Calculated properties

InHgPSe (R3m, rhombohedral) by r2SCAN+rVV10 -> Hg RMS displacement per axis at 0 K 0.048 Å, In RMS displacement per axis at 0 K 0.042 Å, P RMS displacement per axis at 0 K 0.050 Å, Se RMS displacement per axis at 0 K 0.046 Å
KSe<sub>3</sub> (C2, monoclinic), hole transport by HSE06 + SOC -> thermoelectric power at 600 K and a carrier density of 1e+18 cm⁻³ 581 μV/K, thermoelectric power at 600 K and a carrier density of 1e+19 cm⁻³ 384 μV/K, thermoelectric power at 600 K and a carrier density of 1e+20 cm⁻³ 200 μV/K, thermoelectric power at 600 K and a carrier density of 1e+21 cm⁻³ 78 μV/K
FeCuF<sub>6</sub> (R-3, rhombohedral) by r2SCAN+U (remark: without LO-TO splitting) -> highest phonon wavenumber at q = 0 (without LO–TO splitting) 581 cm⁻¹
WTeSe (P-3m1), at 300 K by r2SCAN+rVV10 -> phononic part of the thermal conductivity 25 W/mK, lattice thermal conductivity without isotope scattering 27 W/mK, lattice thermal conductivity including grain-boundary scattering (100 nm grains) 11 W/mK, lattice thermal diffusivity 15 mm²/s, isochoric volumetric heat capacity 1.69 MJ/(m³ K), heat-capacity-weighted phonon–phonon linewidth in per cent of frequency 0.27
SnAg<sub>2</sub>BaS<sub>4</sub> (I222, orthorhombic) by r2SCAN meta-GGA -> largest phonon frequency in the Brillouin zone 368 cm⁻¹, highest LO phonon frequency at Γ 368 cm⁻¹, average phonon frequency ⟨ω⟩ 157 cm⁻¹, Debye temperature Θ<sub>D</sub> based on the mean phonon frequency ⟨ω⟩ 301 K, largest frequency gap in the phonon band structure 56 cm⁻¹, zero-point vibrational energy (ZPVE) 29.1 meV/atom
InCaF<sub>5</sub> (C2/c, monoclinic) by r2SCAN meta-GGA -> largest phonon frequency in the Brillouin zone 627 cm⁻¹, highest LO phonon frequency at Γ 627 cm⁻¹, average phonon frequency ⟨ω⟩ 246 cm⁻¹, Debye temperature Θ<sub>D</sub> based on the mean phonon frequency ⟨ω⟩ 473 K, largest frequency gap in the phonon band structure 33 cm⁻¹, zero-point vibrational energy (ZPVE) 45.8 meV/atom
Ru<sub>3</sub>NiY<sub>2</sub> (R-3m, rhombohedral) by r2SCAN meta-GGA -> maximum phonon energy 32 meV
RhF3 (R-3c) by r2SCAN meta-GGA -> wavenumber ν̃ of the most intense IR line 553 cm⁻¹, integrated IR intensity (strongest peak) 643 km/mol, total infrared intensity 1050 km/mol, maximum polar LO phonon wavenumber 610 cm⁻¹
Ti<sub>3</sub>GeN<sub>2</sub> (P6<sub>3</sub>/mmc, hexagonal) by r2SCAN meta-GGA -> room-temperature resistivity 43.0 μΩ·cm
HfLaSbO<sub>6</sub> (P312, trigonal) by r2SCAN meta-GGA -> La RMS displacement per axis at 0 K 0.035 Å, Hf RMS displacement per axis at 0 K 0.030 Å, Sb RMS displacement per axis at 0 K 0.030 Å, O RMS displacement per axis at 0 K 0.056 Å
Ba3WO6 (Fm-3m), electrons by HSE06 + SOC -> (S²σ/τ)_max at T = 300 K 13 ×10¹⁰ W/(m K² s), (S²σ/τ)_max at T = 600 K 36 ×10¹⁰ W/(m K² s), (S²σ/τ)_max at T = 900 K 60 ×10¹⁰ W/(m K² s)
β-Sr2SiO4 (P21/c), electrons by HSE06 + SOC -> thermoelectric power at 900 K and a carrier density of 1e+18 cm⁻³ -528 μV/K, thermoelectric power at 900 K and a carrier density of 1e+19 cm⁻³ -331 μV/K, thermoelectric power at 900 K and a carrier density of 1e+20 cm⁻³ -151 μV/K